With PET-OMAD-S (machine-learned potential), we obtain for a neutral Mo vacancy (V_Mo) (site 5 of 6) in NbMo11Al4 [Amm2, #38] (32-site supercell, all Δμ = 0 relative to the elemental phases) a formation enthalpy of 3.4 eV. Calculations on a neutral Rh vacancy (V_Rh) in CaRh4P3 [P4/mmm, #123] (32-site supercell, all Δμ = 0 relative to the elemental phases) with PBEsol yield a formation enthalpy of 1.8 eV. Calculations on a neutral Pb vacancy (site 1 of 2) in Mg2Pb2SnS5 [R3m] (30-atom cell, from the pure elements) with r2SCAN yield a formation enthalpy of 0.8 eV. With r2SCAN, we obtain for a neutral Ge vacancy in tetragonal GeP [I4mm] (32-atom cell, Ge-rich) (remark: doubtful) a formation enthalpy of 1.2 eV. Calculations on a neutral Se vacancy (V_Se) (next to 3 Cu and 1 Pd) in PdCu2Se4 [Imma, #74] (28-site supercell, all Δμ = 0 relative to the elemental phases) with PET-OMAD-S (machine-learned potential) yield a formation enthalpy of 0.9 eV. Calculations on a neutral S vacancy (V_S) in AgAlGeS4 [I-4, #82] (35-site supercell, all Δμ = 0 relative to the elemental phases) with r2SCAN+D3(BJ)+SOC (remark: doubtful: it includes the strain energy of another functional's geometry) yield a formation enthalpy of 2.6 eV. With LDA, we obtain for a neutral Mn vacancy in MnNi2Al4 [R-3m] (28-atom cell, from the pure elements) (remark: doubtful: it includes the strain energy of another functional's geometry) a formation enthalpy of 0.1 eV. Calculations on a neutral In vacancy (V_In) (site 2 of 2) in ScInAlN3 [P2/m, #10] (48-site supercell, all Δμ = 0 relative to the elemental phases) with PBEsol yield a formation enthalpy of 4.3 eV. Calculations on a neutral Te vacancy (site 3 of 9) in a sheet of Sc2Bi2Sb2Te9 (30-atom cell, from the pure elements) with r2SCAN+rVV10+SOC (remark: doubtful: it includes the strain energy of another functional's geometry) yield a formation enthalpy of 2.0 eV. Calculations on a neutral Sc vacancy (V_Sc) (site 1 of 2) in Y2Sc5InN8 [P4/mmm, #123] (32-site supercell, all Δμ = 0 relative to the elemental phases) with LDA (remark: doubtful: it includes the strain energy of another functional's geometry) yield a formation enthalpy of 9.3 eV. Calculations on a neutral Cs vacancy (V_Cs) in Cs2ZnF5 [P4/mmm, #123] (32-site supercell, all Δμ = 0 relative to the elemental phases) with HSE06 (remark: doubtful: it includes the strain energy of another functional's geometry) yield a formation enthalpy of 7.1 eV. Calculations on a neutral Ga vacancy (V_Ga) (site 2 of 3) in InGa3Te3S [P3m1, #156] (32-site supercell, all Δμ = 0 relative to the elemental phases) with LDA (remark: doubtful: it includes the strain energy of another functional's geometry) yield a formation enthalpy of 2.1 eV.